First-principles data

1. Mo₃Al (space group Pm3̄n), platinum incorporated on the molybdenum sublattice (Pt_Mo), chemical potentials bounded by the elemental phases or spontaneous vacancy formation, competing compounds not considered: PBEsol on r²SCAN geometries (remark: not checked against measurements) defect formation energy of dissolved Pt, Mo-rich chemical potentials, bulk Pt reference 0.34 eV, defect formation energy of dissolved Pt, Al-rich chemical potentials, bulk Pt reference 0.02 eV
2. the reaction IrCl(CO)3* → Ir(CO)3* + Cl* on Ir(111) precovered with 7.8 Si per nm², 1.03 nm² cell: rev-vdW-DF2 (remark: this method missed its lab check on clean surfaces' barriers; the surface itself rearranges) transition-state energy referenced to the vapour-phase reactant -2.46 eV, transition-state energy relative to that on the clean surface, both referenced to the gas phase 0.73 eV
3. wurtzite GaN (space group P6₃mc), boron incorporated on the gallium sublattice adjacent to fluorine incorporated on the nitrogen sublattice (B_Ga–F_N), charge +1, spin 1/2, about C1 symmetry, nucleus: N with 4 Ga at 1.93 to 1.96 Å, 1.96 Å from the atom with the most spin: hybrid DFT (HSE06) (remark: this charge is never the stable one) ¹⁴N isotropic hyperfine coupling constant 39.7 MHz, ¹⁴N anisotropic hyperfine constant b (A∥ = a + 2b) 3.17 MHz, C_Q(¹⁴N) 0.41 MHz, EFG asymmetry parameter η 0.73, atomic spin population (Voronoi partitioning) 0.075 electrons, integrated s spin density inside the atomic PAW sphere 0.013 electrons
4. alpha-Al2O3 (space group R-3c), La on Al's site next to a vacancy of O, charge -1, spin 1/2, about C1 symmetry, nucleus: O with 3 Al at 1.79 to 1.90 Å and 1 La at 2.45 Å, 2.45 Å from the atom with the most spin: hybrid DFT (HSE06) oxygen-17 hyperfine interaction tensor eigenvalue closest to zero -27.2 MHz, oxygen-17 hyperfine interaction tensor eigenvalue with the middle absolute value -27.4 MHz, largest-magnitude principal value of the ¹⁷O hyperfine tensor -43.2 MHz, core correction A_1c to the ¹⁷O Fermi-contact hyperfine coupling 3.06 MHz
5. reactant complex of the gas-phase ligand exchange Al(CH3)2Cl + Si(CH3)3(N(CH3)2) → Al(N(CH3)2)(CH3)Cl + Si(CH3)4, S = 0: ωB97M-V//ωB97X-D3(BJ) (remark: not checked against measurements) 298 K enthalpy referenced to the isolated reactants -121.4 kJ/mol
6. Zr–N hydrolysis step in wet etching of surface-oxidized zirconium nitride by aqueous acid (H₃O⁺ on the ZrF₃-NHZr(OH)₃ cluster), reactants plus 3 explicit H2O, etchant conc. 1 M, hydrolysis route: r²SCAN-D4/SMD//B3LYP-D4 (remark: this method missed its lab check; the change with temperature is unreliable; the metal has fewer neighbors than in many solids, so may react far more easily than its film; the metal may hold too few waters; ωB97M-V's barriers on metals are below measured ones; forms with a further bridge, which can be much lower, were left out) per-bond log10 TST rate (rate in s⁻¹) for 1 M etchant at T = 80 °C 4.0, per-bond log10 TST rate (rate in s⁻¹) for 1 M etchant at T = 160 °C 5.7
7. ZnTe (space group F4̄3m), silicon incorporated on the tellurium sublattice (Si_Te), 1×10²⁰ cm⁻³ of defects in the -2 charge state, neglecting phonon-carrier scattering: HSE06 (partly with r²SCAN force constants) + T-matrix and Boltzmann transport (remark: the same calculation in r2SCAN missed its lab check on dopants that give free carriers; the defect's scattering is probably a little low; the change in the bonds probably reaches beyond the atoms calculated) loss of lattice thermal conductivity (LTC) at room temperature 25 %, additional thermal resistivity at room temperature 18 m K/kW
8. rutile SnO₂ (space group P4₂/mnm), silver incorporated on the tin sublattice (Ag_Sn), charge -1, spin 1, about D2h symmetry, nucleus: Sn with 6 O at 2.02 to 2.08 Å, 3.72 Å from the atom with the most spin, mean of 4 alike: DD-PBE0 on HSE06 geometries atomic spin population (Voronoi partitioning) 0.002 electrons
9. a-In-Ga-O (cation ratio In:Ga = 1:1), H atom (of a hydroxyl; nearest O at 0.980 and 1.66 Å; its O has In at 2.09 Å (which has 6 O), In at 2.23 Å (5 O)) at interstitial H (charge -1; as a hydroxyl; nearest metals Ga at 2.4 Å, In at 2.5 Å, In at 2.6 Å, Ga at 2.6 Å and Ga at 2.8 Å): DFT (r2SCAN) (remark: such values missed their lab check, which had only other elements; a learned potential made the glass; it may ionize in a larger cell; metals trap two of the electrons, and in HSE06 such forms are almost never as stable as charge +1; includes a lasting rearrangement of the glass) electric quadrupole coupling constant C_Q of the ²H nucleus 0.233 MHz, EFG asymmetry parameter η 0.04
10. an As dangling bond (backed by one As, one Ga and one In) near the interface of Al2O3 on As-terminated In0.5Ga0.5As(001), 1.4 Å into the In0.5Ga0.5As from interface 2, the lower As-terminated (001) face of In0.5Ga0.5As against Al2O3, total charge 0, reaction: among the atoms of As-H + HF, a step that breaks As-H, As-H and Al-F and forms As-F and H-H: r²SCAN + harmonic transition-state theory (remark: one path at one site in one model; a more direct path may be much lower; more than one step, with one saddle converged; only H's modes are counted, with one too many at the saddle; no tunnelling; not checked against measurements) forward H/D kinetic isotope effect at 125 °C 1.0, forward H/D kinetic isotope effect at 400 °C 0.9
11. gas-phase oxygen transfer Rh(acac)(cod) + N2O → RhO(acac)(cod) + N2, acac: acetylacetonate, cod: 1,5-cyclooctadiene: ωB97X-D3(BJ) Hirshfeld charge of Rh in the first reactant 0.34 e, second reactant's reacting N–O bond length 1.18 Å, Mayer bond order of the second reactant's reacting nitrogen–oxygen bond 1.74, Hirshfeld partial charge on N at the reaction site of the second reactant 0.22 e
12. the reaction AlH(CH3)Cl* → AlH(CH3)* + Cl* on Al/Ru-terminated RuAl(110): harmonic transition-state theory on rev-vdW-DF2 (remark: this method missed its lab check on barriers) log10 k_fwd (s⁻¹) at 200 °C 11.7, log10 k_fwd (s⁻¹) at 300 °C 11.9, log10 k_fwd (s⁻¹) at 400 °C 12.0, log10 of the backward rate constant in site⁻¹ s⁻¹ at 300 °C and unit coverages 10.4, log₁₀ of the surface reaction probability per collision from the gas phase at 300 °C 0.0